DFT results

r²SCAN+rVV10 gives NbMoSe5 [P21/m] a heat of formation of -0.7 eV atom⁻¹.